Computed values

Q: What does r2SCAN+U give for orthorhombic Fe3CrO6 [Cmc2_1, #36]?
A: The ρ is 4.96 g/cc and the ΔE vs. competing phases is 43 meV atom⁻¹.

Q: What does GGA-PBEsol give for orthorhombic CaPt(CN)2 [Cmcm, #63]?
A: The average volume per atom is 16.8 Å³ per atom.

Q: What does r2SCAN+U give for monoclinic NaTiF4 [P2_1/c, #14]?
A: The heat of formation is -3.50 eV atom⁻¹.

Task: estimate the r2SCAN+U result for monoclinic Li2NiMn2TiO8 [C2/m, #12].
Answer: largest strain induced by full lithium uptake 4.2 %

Task: estimate the r²SCAN result for tetragonal SrEuRu4Ge4 [P4/mmm, #123].
Answer: ρ 8.20 g/cc, ΔE vs. competing phases 2 meV atom⁻¹, cohesive energy of the solid 5.04 eV atom⁻¹ and Fermi-level density of states 0.57 per eV per atom

Task: estimate the r2SCAN+rVV10 result for trigonal ordered RbAcSe0.5S1.5 [P3m1, #156].
Answer: ρ 4.98 g/cc, ΔE vs. competing phases 9 meV atom⁻¹ and cohesive energy of the solid 4.81 eV atom⁻¹

Q: What does r2SCAN+rVV10 give for monoclinic Li2SO4·H2O [P2_1, #4]?
A: The ρ is 2.15 g/cc, the ΔE vs. competing phases is -6 meV atom⁻¹ and the cohesive energy of the solid is 4.30 eV atom⁻¹.
As measured, it has a density of 2.06 g/cm³ (monoclinic, single crystal, 298 K).

Q: What does r²SCAN give for RbAuCl2 [Pa-3]?
A: The magnetization M is 0.00 μB/atom.

Task: estimate the r²SCAN result for VCoNi2 [I4/mmm].
Answer: heat of formation -0.14 eV atom⁻¹

Task: estimate the GGA-PBE result for tetragonal Fe2Co4AlSi [P4/mmm, #123].
Answer: heat of formation -0.37 eV atom⁻¹

Q: What does HSE give for cubic BaCeO3?
A: The calculated energy gap is 4.27 eV.
Measurements on BaCeO3 (perovskite, Pnma) find a band gap of 3.2 eV.

Q: What does HSE give for cubic TaPdIn [F-43m, #216]?
A: The calculated smallest direct band-gap energy Eg,dir is 0.64 eV.

Q: What does r²SCAN give for tetragonal SrRh4SnAs2 [P4/mmm, #123] (spin-paired calculation)?
A: The ρ is 8.51 g/cc, the cohesive energy of the solid is 4.77 eV atom⁻¹ and the Fermi-level density of states is 0.29 per eV per atom.

Task: estimate the the RPA on formation and cohesion (on PBEsol's orbitals) result for cubic ZrCu4Cd [F-43m, #216] (remark: from hcp Zr).
Answer: RPA energy of formation ΔEf -0.19 eV atom⁻¹

Task: estimate the r²SCAN result for cubic MgAuIn [F-43m, #216].
Answer: heat of formation -0.46 eV atom⁻¹

Task: estimate the r²SCAN result for monoclinic LiSbSi2O6 [Cc, #9].
Answer: average volume per atom 15.1 Å³ per atom